Calculated properties

PET-OMat-S (machine-learned potential) predicts that Ti3Ir3Ge2Si (P-62m) has a C44 of 75.91 GPa, a ν_VRH of 0.319, a vL (polycrystal) of 5.266 km s⁻¹, a vt (polycrystal) of 2.715 km s⁻¹ and a Debye temperature ΘD from the average sound velocity of 366.1 K. N12-SX predicts that trigonal BaSi2 (P-3m1) (ε_biax = -1.5% in the (11-20) plane) has a density of states within about 0.2 eV of the Fermi energy of 0.241 states/eV per atom and a mean magnitude of the group velocity on the Fermi surface of 6.851 10⁵ m/s. r²SCAN predicts that RhPt2AlGa (Cmmm) (ε_biax = -1.2% in the (100) plane) has a unit cell dimension a of 2.972 Å, a unit cell dimension b of 16.61 Å, a c of 5.855 Å, a mass per unit volume of 13.55 g/cc, an average nearest-neighbor distance of 2.546 Å and a min. Al–1NN distance of 2.537 Å. PBEsol gives MgZn5S6 (C222) (-1% uniaxial strain along [001]) an average electron effective mass of 0.18 m_0.